When solid Co(C13H15)2 (C13H15 has SMILES CC(C)(C)[c-]1ccc2ccccc21) (crystalline molecular solid, P21/c symmetry, primitive-cell Z = 2) is calculated with r²SCAN+rVV10//rev-vdW-DF2 (remark: the same calculation in rev-vdW-DF2 missed its lab check on differences between like compounds), the static sublimation energy (no vibrations) is 146.7 kJ/mol and the sublimation enthalpy at 298 K (estimated as the static energy minus 2RT) is 141.7 kJ/mol.
We ran r²SCAN+rVV10//rev-vdW-DF2 on the sublimation Ga2(tBu)4(C2H4N)2(s) → Ga2(tBu)4(C2H4N)2(g) (C2H4N has SMILES [CH-]=NC) (crystalline molecular solid, P21/c symmetry, primitive-cell Z = 2) (remark: the same calculation in rev-vdW-DF2 missed its lab check on differences between like compounds) and found that its static sublimation energy (no vibrations) is 138.9 kJ/mol and its sublimation enthalpy at 298 K (estimated as the static energy minus 2RT) is 133.9 kJ/mol.
When solid Zr(C14H18Si2)(NEt2)2 (C14H18Si2 has SMILES C[Si]1(C)c2ccc[c-]2[Si](C)(C)c2ccc[c-]21) (molecular crystal, space group P21/c, 4 formula units per primitive cell) is calculated with rev-vdW-DF2 (remark: this method missed its lab check on differences between like compounds; this functional's sublimation energies depend on the pseudopotentials), the static sublimation energy (no vibrations) is 147.4 kJ/mol, the sublimation enthalpy at 298 K (estimated as the static energy minus 2RT) is 142.5 kJ/mol, the energy to separate the crystal into unrelaxed molecules is 154.7 kJ/mol and the energy change of a free molecule on relaxing from its shape in the crystal is -7.2 kJ/mol.
When the sublimation Ga2(C5H9O2)2(Et)4(s) → Ga2(C5H9O2)2(Et)4(g) (C5H9O2 has SMILES [O-]CC1CCCO1) (molecular crystal, space group P21/c, 4 formula units per primitive cell, hypothetical packing copied from the Al analogue) is calculated with r²SCAN+rVV10//rev-vdW-DF2 (remark: the same calculation in rev-vdW-DF2 missed its lab check on differences between like compounds), the static sublimation energy (no vibrations) is 140.0 kJ/mol and the sublimation enthalpy at 298 K (estimated as the static energy minus 2RT) is 135.0 kJ/mol.
When solid Zr(C13H21)(Me)3 (C13H21 has SMILES CC(C)(C)c1cc[c-](C(C)(C)C)c1) (molecular crystal, space group P21/c, Z = 4 in the primitive cell, hypothetical structure based on the Hf analogue) is calculated with PBE0-D4//rev-vdW-DF2 (remark: the same calculation in rev-vdW-DF2 missed its lab check on differences between like compounds), the static sublimation energy (no vibrations) is 80.6 kJ/mol, the sublimation enthalpy at 298 K (estimated as the static energy minus 2RT) is 75.7 kJ/mol and the D4 dispersion part of the static sublimation energy is 96.5 kJ/mol.
When solid-phase Sn(C$_{14}$H$_{22}$N$_{2}$) (molecular crystal, space group Cmcm, 2 formula units per primitive cell) is calculated with r²SCAN+rVV10//rev-vdW-DF2 (remark: the same calculation in rev-vdW-DF2 missed its lab check on differences between like compounds), the static sublimation energy (no vibrations) is 118.1 kJ/mol and the sublimation enthalpy at 298 K is 115.1 kJ/mol.
We ran PBE0-D4//rev-vdW-DF2 on solid Y(C9H19N2)(C5Me5)2 (C9H19N2 has SMILES CCC(=NC(C)C)[N-]C(C)C) (crystalline molecular solid, P21/c symmetry, primitive-cell Z = 4) (remark: the same calculation in rev-vdW-DF2 missed its lab check on differences between like compounds) and found that its static sublimation energy (no vibrations) is 121.0 kJ/mol, its sublimation enthalpy at 298 K (estimated as the static energy minus 2RT) is 116.1 kJ/mol and its D4 dispersion part of the static sublimation energy is 144.0 kJ/mol.
We ran r²SCAN+rVV10//rev-vdW-DF2 on solid Ba(C12H26O6)(hfac)2 (C12H26O6 has SMILES COCCOCCOCCOCCOCCOC) (molecular crystal, space group C2/c, 4 formula units per primitive cell) (remark: the same calculation in rev-vdW-DF2 missed its lab check on differences between like compounds) and found that its static sublimation energy (no vibrations) is 182.6 kJ/mol and its sublimation enthalpy at 298 K (estimated as the static energy minus 2RT) is 177.6 kJ/mol.
We ran PBE0-D4//rev-vdW-DF2 on solid Ti(C13H21)(Me)3 (C13H21 has SMILES CC(C)(C)c1cc[c-](C(C)(C)C)c1) (molecular crystal, space group P21/c, Z = 4 in the primitive cell, hypothetical structure based on the Hf analogue) (remark: the same calculation in rev-vdW-DF2 missed its lab check on differences between like compounds) and found that its static sublimation energy (no vibrations) is 79.1 kJ/mol, its sublimation enthalpy at 298 K (estimated as the static energy minus 2RT) is 74.1 kJ/mol and its D4 dispersion part of the static sublimation energy is 94.0 kJ/mol.
We ran PBE0-D4//rev-vdW-DF2 on solid C9H27Ge3P (SMILES [CH3][Ge]([CH3])([CH3])[P]([Ge]([CH3])([CH3])[CH3])[Ge]([CH3])([CH3])[CH3]) (molecular crystal, space group P21/c, Z = 4 in the primitive cell, hypothetical structure based on the Si analogue) (remark: the same calculation in rev-vdW-DF2 missed its lab check on differences between like compounds) and found that its static sublimation energy (no vibrations) is 85.3 kJ/mol, its sublimation enthalpy at 298 K (estimated as the static energy minus 2RT) is 80.3 kJ/mol and its D4 dispersion part of the static sublimation energy is 98.5 kJ/mol.
When solid Ga(CH5N)H3 (CH5N has SMILES CN) (molecular crystal, space group C2/c, 4 formula units per primitive cell) is calculated with r²SCAN-D4//rev-vdW-DF2 (remark: the same calculation in rev-vdW-DF2 missed its lab check on differences between like compounds), the static sublimation energy (no vibrations) is 79.5 kJ/mol, the sublimation enthalpy at 298 K is 74.3 kJ/mol and the D4 dispersion part of the static sublimation energy is 23.6 kJ/mol.
We ran PBE0-D4//rev-vdW-DF2 on the sublimation 1/2 Cu2(C10H21N2)2(s) → CuC10H21N2(g) (C10H21N2 has SMILES CCC(C)N=C(C)[N-]C(C)CC) (disordered molecular crystal modeled as ordered, space group C2/c, 2 formula units in the primitive cell) (remark: the same calculation in rev-vdW-DF2 missed its lab check on differences between like compounds; the crystal's structure is less sure, from a coarse mesh) and found that its static sublimation energy (no vibrations) is 273.7 kJ/mol and its sublimation enthalpy at 298 K is 268.0 kJ/mol.
When the sublimation 1/2 Ga2(C6H14N3)2(Et)4(s) → GaC10H24N3(g) (molecular solid crystallizing in P-1, primitive cell containing 1 formula unit) is calculated with r²SCAN-D4//rev-vdW-DF2 (remark: the same calculation in rev-vdW-DF2 missed its lab check on differences between like compounds), the static sublimation energy (no vibrations) is 183.7 kJ/mol and the sublimation enthalpy at 298 K (estimated as the static energy minus 2RT) is 178.7 kJ/mol.
When solid Cr(C6H6)(CO)3 (molecular crystal, space group P21/m, 2 formula units per primitive cell) is calculated with r²SCAN-D4//rev-vdW-DF2 (remark: the same calculation in rev-vdW-DF2 missed its lab check on differences between like compounds), the static sublimation energy (no vibrations) is 101.0 kJ/mol, the sublimation enthalpy at 298 K is 94.6 kJ/mol and the D4 dispersion part of the static sublimation energy is 48.7 kJ/mol.
We ran PBE0-D4//rev-vdW-DF2 on the sublimation 1/2 Ga2(mmp)2Cl4(s) → GaC5Cl2H11O2(g) (crystalline molecular solid, P21/c symmetry, primitive-cell Z = 2) (remark: the same calculation in rev-vdW-DF2 missed its lab check on differences between like compounds) and found that its static sublimation energy (no vibrations) is 152.1 kJ/mol and its sublimation enthalpy at 298 K is 146.3 kJ/mol.
We ran rev-vdW-DF2 on solid Hf(hmds)2Cl2 (molecular crystal, space group P212121, 4 formula units per primitive cell, hypothetical packing copied from the Ti analogue) (remark: this method missed its lab check on differences between like compounds; the real compound may be bridged, and far less volatile; this functional's sublimation energies depend on the pseudopotentials) and found that its static sublimation energy (no vibrations) is 119.1 kJ/mol, its sublimation enthalpy at 298 K (estimated as the static energy minus 2RT) is 114.1 kJ/mol, its energy to separate the crystal into unrelaxed molecules is 125.1 kJ/mol and its energy change of a free molecule on relaxing from its shape in the crystal is -6.0 kJ/mol.